Calculations on an In atom occupying a Sn lattice site (InSn) in rutile tin(IV) oxide (total magnetic moment 1 μB for q = 0 and 0 μB for q = -1) with DD-r2SCAN + one-dimensional multiphonon theory with HSE06 coupling (remark: from an extrapolated curve; near or past the s-wave limit, so it only shows fast capture; such values missed their lab check badly, and real capture can be far faster) yield a direct multiphonon capture cross-section at 300 K (hole capture at charge -1) of 1.7e-12 cm².
Calculations on the Li-Al pair (LiGa–AlGa) in GaN (gallium mononitride) (total magnetic moment 2 μB for q = 0 and 1 μB for q = -1) with HISS + one-dimensional multiphonon theory with HSE06 coupling (remark: from an extrapolated curve; near or past the s-wave limit, so it only shows fast capture; such values missed their lab check badly, and real capture can be far faster) yield a direct multiphonon capture cross-section at 300 K (hole capture at charge -1) of 4.1e-13 cm².
Calculations on a Fe interstitial (Feᵢ) in m-hafnium dioxide (total magnetic moment 3 μB for q = +1 and 2 μB for q = 0) with r2SCAN + one-dimensional multiphonon theory with HSE06 coupling (remark: the carrier changes its orbital on the way; one vibration describes it poorly; from an extrapolated curve; near or past the s-wave limit, so it only shows fast capture; such values missed their lab check badly, and real capture can be far faster) yield a direct multiphonon capture cross-section at 300 K (electron capture at charge +1) of 8.1e-14 cm².
Calculations on Hf on Ga's site next to a vacancy of O in beta-Ga2O3 (space group C2/m) (on the Ga site with 6 O neighbours at a mean 2.00 Å and the O site with 3 Ga neighbours at a mean 1.87 Å, net spin 1 μB at charge +2 and 0 μB at charge +1, in a metastable form at charge +2) with DD-r2SCAN + one-dimensional multiphonon theory with HSE06 coupling (remark: one charge is never the lowest (negative U); the pair isn't bound at some charges; the host also self-traps holes; the repulsion is overstated; such values missed their lab check badly, and real capture can be far faster) yield a direct multiphonon capture cross-section at 300 K (hole capture at charge +1) of 3.2e-22 cm².
With DD-r2SCAN + one-dimensional multiphonon theory with HSE06 coupling, we obtain for a P atom occupying an O lattice site (PO) in ZnO (zinc monoxide) (total magnetic moment 0 μB for q = +1 and 1 μB for q = 0) (remark: one charge is never the lowest (negative U); a lower electronic state was found; one vibration describes it poorly; from an extrapolated curve; other routes probably dominate; such values missed their lab check badly, and real capture can be far faster) a direct multiphonon capture cross-section at 300 K (electron capture at charge +1) of 1.6e-20 cm².
With HISS + one-dimensional multiphonon theory with HSE06 coupling, we obtain for B on C's site in 3C-SiC (space group F-43m) (net spin 1 μB at charge 0 and 0 μB at charge -1) (remark: other routes probably dominate; such values missed their lab check badly, and real capture can be far faster) a direct multiphonon capture cross-section at 300 K (electron capture at charge 0) of 5e-22 cm².
Calculations on a Ni atom occupying an Al lattice site (NiAl) in alpha-aluminium oxide (total magnetic moment 1 μB for q = 0 and 2 μB for q = -1) with DD-r2SCAN + one-dimensional multiphonon theory with HSE06 coupling (remark: a lower electronic state was found; from an extrapolated curve; other routes probably dominate; such values missed their lab check badly, and real capture can be far faster) yield a direct multiphonon capture cross-section at 300 K (hole capture at charge -1) of 3.7e-20 cm².
Calculations on Pt on Si's site next to Se on Si's site in diamond cubic Si (space group Fd-3m) (net spin 0 μB at charge +2 and 1 μB at charge +1) with r2SCAN + one-dimensional multiphonon theory with HSE06 coupling (remark: such values missed their lab check badly, and real capture can be far faster) yield a direct multiphonon capture cross-section at 300 K (hole capture at charge +1) of 3.4e-16 cm².